Simulation summary

Within PBEsol+D3(BJ), In2AlGaSe4 (P1) (remark: doubtful) is found to have a conduction-band effective mass of 0.27 m0. TiNbCu2 (P4/mmm) (on the lattice of TiNbZn2) was studied in r²SCAN+D3(BJ), where its N(E) within ~0.2 eV of EF equals 1.067 states/eV per atom and its average vF equals 3.764 10⁵ m/s.